GGA-PBEsol gives Ti3Cr2Ge3 (P6_3/mcm) a shear modulus of elasticity of 67 GPa and a modulus of elasticity in tension of 177 GPa.
r2SCAN+rVV10 predicts that SrTiGeO5 (P21/c) has a shear modulus of elasticity of 37 GPa and a modulus of elasticity in tension of 100 GPa.
r²SCAN predicts that BaCuSi (P2_13) has a shear modulus of elasticity of 26 GPa and a modulus of elasticity in tension of 67 GPa.
r²SCAN predicts that AgCdAsO4 (Fdd2) has a shear modulus of elasticity of 25 GPa and a modulus of elasticity in tension of 70 GPa.